Simulation summary

transition-state theory on HSE06-D3(BJ)//r2SCAN+rVV10 predicts that the reaction [C5H7O2]* + MoCl5 → Cl* + [C5H7O2]MoCl4 at a full inhibitor layer of acetylacetone (enol) (bound by Hacac + NH2* → C5H7O2* + NH3; 3.4 per nm²), less one molecule per cell, on a-Si₃N₄ with an areal density of 4.3 per nm² for NH₂ and 4.3 per nm² for NH (cell footprint 1.16 nm², gas pressure set to 10 Pa) (remark: not checked against measurements; its edge-sharing tetrahedra may be unusually reactive; one patch of a glass that a learned potential made; the slab has a lower form; with estimated vibrations) has a log10 of the net rate per site in s⁻¹, ignoring competing reactions (250 °C) of -22.1, a log10 of the net rate per site in s⁻¹, ignoring competing reactions (400 °C) of -17.7 and a log10 of the net rate per site in s⁻¹, ignoring competing reactions (550 °C) of -14.8. transition-state theory on HSE06-D3(BJ)//r2SCAN+rVV10 gives the reaction Ru(chd)(CO)3 → Ru(chd)(CO)2* + CO (Ru(chd)(CO)3 = tricarbonyl(1,3-cyclohexadiene)ruthenium) at a full inhibitor layer of acetic acid (bound by AcOH + OH* → C2H3O2* + H2O; 3.4 per nm²) on non-crystalline SiO₂ with 4.1 surface OH groups per square nanometer (cell footprint 1.45 nm², gas pressure set to 10 Pa) (remark: not checked against measurements; one patch of a glass that a learned potential made; the slab has a lower form; with estimated vibrations) a log10 of the net rate per site in s⁻¹, ignoring competing reactions (150 °C) of -11.8, a log10 of the net rate per site in s⁻¹, ignoring competing reactions (250 °C) of -9.6 and a log10 of the net rate per site in s⁻¹, ignoring competing reactions (350 °C) of -8.1.